Simulation summary

baddeleyite (zirconium dioxide), Ti-on-Zr substitution adjacent to a Sc-on-Zr substitution (Ti_Zr–Sc_Zr), charge 0, spin 1/2, about C1 symmetry, nucleus: Zr with 7 O at 2.06 to 2.26 Å, 2.26 Å from the atom with the most spin | PBEsol on HSE06 geometries (remark: a lower, rearranged state exists; the isotropic part lacks core polarization) | Zr-91 spin-dipolar hyperfine constant A_dip (A∥ = A_iso + 2A_dip): 0.27 MHz